DFT results

r2SCAN+rVV10 gives rhombohedral CoNi2Cu5(11-20) (R3m, No. 160) (5.0-Å-thick slab) a net moment of 0.41 μB per atom.
DFT-PBEsol gives tetragonal Ca3CePd4 (P4/mmm, No. 123) a net moment of 0.07 μB per atom.
optB86b-vdW gives a freestanding sheet of monoclinic MnCoO4 (C2/m, No. 12) (thickness of 3 layers) (remark: doubtful) a net moment of 0.33 μB per atom.
DFT-HSE06 gives cubic MnRh2Ga (Fm-3m, No. 225) a net moment of 1.19 μB per atom.